Computed values

We ran HSE on interstitial hydrogen close to the interface between pseudomorphic Al₀.₂₅Ga₀.₇₅As and GaAs(001) (5.6 Å into the Al0.25Ga0.75As from interface 1, bonded to 1 As + 1 Ga at charge +1, bonded to 1 Al at charge -1) (remark: one site in one model; this method missed its lab check) and found that its isotropic part of the 75As hyperfine tensor at the atom with the largest spin, charge state 0 is 309.8 MHz. We ran HSE on a normal As–As bond plus one extra O atom near the interface of Al₂O₃ with As-terminated In₀.₅Ga₀.₅As(001) (1.2 Å inside the In₀.₅Ga₀.₅As from interface 1, where its top As-terminated (001) surface meets Al₂O₃) (remark: one site in one model; this method missed its lab check) and found that its isotropic part of the 75As hyperfine tensor at the atom with the largest spin, charge state +1 is 36.7 MHz.